According to DFT-r2SCAN, SnSiC2 (P3m1) has an effective mass of electrons of 0.40 m₀. According to DFT-PBE, YSc2GaN4 (Cm) (at 4 GPa) has an effective mass of electrons of 0.30 m₀. At the DFT-PBE level, rhombohedral Sc3AlO6 (#146) (remark: doubtful) shows an effective mass of electrons of 2.67 m₀. According to DFT-PBEsol, tetragonal Sr2HfTiO6 (#123) has an effective mass of electrons of 0.61 m₀. At the PBE+D3(BJ) level, 2H-WSe2 (P63/mmc) (+2% uniaxial strain along [1-100]) (remark: doubtful) shows an effective mass of electrons of 0.48 m₀. At the DFT-PBEsol level, Li2NbBiO6 (R3) shows an effective mass of electrons of 0.62 m₀. At the DFT-r2SCAN level, tetragonal perovskite potassium niobate (remark: doubtful) shows an effective mass of electrons of 0.44 m₀. According to DFT-r2SCAN, orthorhombic HfZr2SiO8 (#21) has an effective mass of electrons of 0.94 m₀. At the LAK level, cubic Na2AgSbBr6 (#225) shows an effective mass of electrons of 0.29 m₀. At the PBE+D3(BJ) level, rhombohedral AlB5N6 (#155) (-2% (0001) biaxial strain) (remark: doubtful) shows an effective mass of electrons of 1.04 m₀. According to rev-vdW-DF2, monoclinic Mg3GeO4 (#8) has an effective mass of electrons of 0.46 m₀. According to rSCAN, cubic Zn4Te3S (#215) (-2.4% (001) biaxial strain) has an effective mass of electrons of 0.26 m₀. At the DFT-PBE level, trigonal SnSi5C6 (#156) shows an effective mass of electrons of 0.42 m₀. According to DFT-PBE, YScInN3 (P3m1) has an effective mass of electrons of 0.48 m₀. At the DFT-r2SCAN level, monoclinic HfSnSi2O8 (#3) shows an effective mass of electrons of 0.49 m₀. At the GLLB-SC level, monoclinic GeSiN2O (#9) (uniaxial strain ε = -1% along [010]) shows an effective mass of electrons of 0.44 m₀. According to DFT-PBEsol, TiWO5 (I4mm) (remark: doubtful) has an effective mass of electrons of 0.37 m₀. At the DFT-PBE level, CdZnSn2O6 (R3) (-0.75% biaxial strain in the (10-10) plane) shows an effective mass of electrons of 0.17 m₀. At the rev-vdW-DF2 level, PtBrCl (Cc) shows an effective mass of electrons of 0.60 m₀. According to GLLB-SC, Au2BiAsO8 (C2) (+3% uniaxial strain along [100]) has an effective mass of electrons of 1.69 m₀. According to DFT-PBE, monoclinic SnPSe3 (#14) (uniaxial strain ε = -1% along [100]) (remark: doubtful: the k-points may have missed a band edge, or a crossing of bands) has an effective mass of electrons of 0.63 m₀. At the DFT-PBEsol level, Y2TaNbO8 (C2) shows an effective mass of electrons of 2.38 m₀. At the DFT-PBE level, orthorhombic SnGe2SiO8 (#35) (+1% (001) biaxial strain) shows an effective mass of electrons of 0.23 m₀. At the RPBE level, rhombohedral Li2TaSbO6 (#146) (-1.2% (11-20) biaxial strain) (remark: doubtful) shows an effective mass of electrons of 0.73 m₀. At the mBJ level, ScZnInO4 (R3m) shows an effective mass of electrons of 0.40 m₀. According to DFT-PBEsol, tetragonal SnSiO4 (#82) has an effective mass of electrons of 0.60 m₀. According to TPSS, hexagonal yttrium phosphate has an effective mass of electrons of 0.64 m₀. According to WC, monoclinic Cd6STe5 (#8) has an effective mass of electrons of 0.05 m₀. At the r2SCAN+rVV10 level, BaSrTi2O6 (Amm2) (on the lattice of BaSrHf2O6) shows an effective mass of electrons of 1.16 m₀. At the DFT-r2SCAN level, Na2TaNbO6 (R3) (+1.5% biaxial strain in the (0001) plane) (remark: doubtful: the k-points may have missed a band edge, or a crossing of bands) shows an effective mass of electrons of 2.81 m₀. According to DFT-PBE, zircon lutetium orthovanadate (+4.5% strain along the [001] axis, no transverse cell relaxation) has an effective mass of electrons of 1.21 m₀. According to DFT-PBEsol, rhombohedral In2Ga2AlP5 (#160) (-1.2% (0001) biaxial strain) has an effective mass of electrons of 0.11 m₀.